DFT results

- (101)-oriented Cu7Ag3 surface (space group #123), 8.4 Å slab: hybrid DFT (HSE06) electron work function 4.2 eV